When butanal adsorbed on amorphous TiO$_{2}$ with 4.1×10¹⁴ OH/cm² (slab cell with a surface area of 1.46 nm²) is calculated with r2SCAN+rVV10 (remark: one patch of a glass that a learned potential made), the minimum O(molecule)–Ti(surface) distance is 2.17 Å and the net molecular charge in the adsorbed state (Bader partitioning) is 0.07 e.
We ran r2SCAN+rVV10 on H2O adsorbed on a full inhibitor layer of ethanol (bound by EtOH → C2H5O* + ½ H2; 6.7 per nm²) on clean TiN(100) surface (slab cell with a surface area of 1.78 nm²) (remark: the reference surface relaxed to a lower form) and found that its minimum O(molecule)–Ti(surface) distance is 2.13 Å, its minimum H(molecule)–O(surface) distance is 1.66 Å, its maximum O-H bond elongation upon adsorption is 5 % and its net molecular charge in the adsorbed state (Bader partitioning) is 0.00 e.
We ran r2SCAN+rVV10 on Mo(CO)6 adsorbed on bare C54-TiSi$_{2}$(001) slab (slab cell with a surface area of 1.57 nm²) (remark: includes a rearrangement of the surface; the adsorbed molecule has a nearly broken bond; the slab has a lower form) and found that its minimum O(molecule)–Ti(surface) distance is 1.89 Å, its minimum C(molecule)–Si(surface) distance is 1.89 Å, its minimum C(molecule)–Ti(surface) distance is 2.15 Å, its maximum C-O bond elongation upon adsorption is 22 % and its net molecular charge in the adsorbed state (Bader partitioning) is -4.26 e.